Calculated properties

compound & case & functional & remark & result \\
\hline
bare W(110) surface & reaction HfCl4 → HfCl3* + Cl* at a full inhibitor layer of hexafluoroacetylacetone (enol) (bound by Hhfac → C5HO2F6* + ½ H2; 2.0 per nm²), less one molecule per cell,, at a gas pressure of 10 Pa, in a 1.48 nm² simulation cell & transition-state theory on optB88-vdW//r²SCAN+rVV10 & not checked against measurements; with estimated vibrations & log10 of the reverse rate constant in s⁻¹ (250 °C) 11.0; log10 of the forward rate per site in s⁻¹, ignoring the reverse reaction (250 °C) 4.1 \\
amorphous HfO2 with 6.7 OH per nm² & reaction [C11H19O2]* + HfCl4 → Cl* + [C11H19O2]HfCl3* at a full inhibitor layer of 2,2,6,6-tetramethyl-3,5-heptanedione (enol) (bound by Hthd + OH* → C11H19O2* + H2O; 1.7 per nm²), 1.19 nm² cell, gas at 10 Pa & transition-state theory on ωB97M-V//r²SCAN+rVV10 & not checked against measurements; an unconfirmed saddle; in the adsorbed product the ligand only bridges to the surface; one patch of a glass that a learned potential made; with estimated vibrations & log10 of the reverse rate constant in s⁻¹ (250 °C) 4.4 \\
bare Ru(0001) surface & reaction HfI4 → HfI3* + I* at a full inhibitor layer of acetylacetone (enol) (bound by Hacac → C5H7O2* + ½ H2; 2.5 per nm²), at a gas pressure of 10 Pa, in a 1.57 nm² simulation cell & transition-state theory on rev-vdW-DF2//r²SCAN+rVV10 & not checked against measurements; from a constrained structure, not a true saddle; other bonds change too; the inhibitors move aside, over an unknown barrier; with estimated vibrations & log10 of the reverse rate constant in s⁻¹ (250 °C) 12.0 \\